## FeCoF₄ (P2₁/c)
r2SCAN+U results
me* (DOS): 36 m0
effective density of states for electrons at T = 300 K: 5.4e+21 per cm³
CB1–CB2 separation within the CBM spin channel: 0.24 eV
hole density-of-states effective mass: 34 m0
valence-band effective DOS at 300 K: 5.1e+21 per cm³
separation of the two highest valence bands in the VBM spin channel: 1.07 eV

## AlSe (R3̄m)
HSE results
calculated minimum direct band gap: 2.79 eV
calculated band-gap energy (incl. SOC): 1.81 eV

## AlNbMn₂ (Fm3̄m)
r²SCAN results
imaginary part of the dielectric constant due to interband transitions at 0.5 eV: 23
imaginary part of the dielectric constant due to interband transitions at 0.75 eV: 31
imaginary part of the dielectric constant due to interband transitions at 1 eV: 29
imaginary part of the dielectric constant due to interband transitions at 1.25 eV: 30
imaginary part of the dielectric constant due to interband transitions at 1.5 eV: 30
imaginary part of the dielectric constant due to interband transitions at 2 eV: 17

## ZnCuGe₂O₆ (C2/c)
r2SCAN+U results
calculated minimum direct band gap: 2.24 eV

## Ga₃IrV₁₂ (Pmmm)
r²SCAN results
number of electrons in occupied 4p states per Ga atom: 2.7
centroid of the occupied Ga 4p PDOS (EF = 0): -2.92 eV

## MgTa2N4 (Cmcm)
r²SCAN results
B/G ratio: 2.34
longitudinal elastic wave velocity (vl): 6.02 km s⁻¹
shear-wave speed cs: 3.14 km s⁻¹
mean sound velocity vm: 3.52 km s⁻¹
Debye temp.: 469 K
minimal lattice thermal conductivity (k_min): 1.4 W/m-K

## WO₂Cl₂ (Pmc2₁)
r2SCAN+rVV10 results
hole effective mass along c: 1.3 m0
mh* (∥ a): 2.6 m0
effective mass of holes in the b direction: 8.8 m0

## AuCsPSe₂S (C2/m)
r2SCAN+rVV10 results
mean energy of the filled selenium 4p states measured from the valence band edge: -2.58 eV
number of electrons in occupied 3p states per S atom: 4.7
mean energy of the filled sulfur 3p states measured from the valence band edge: -2.24 eV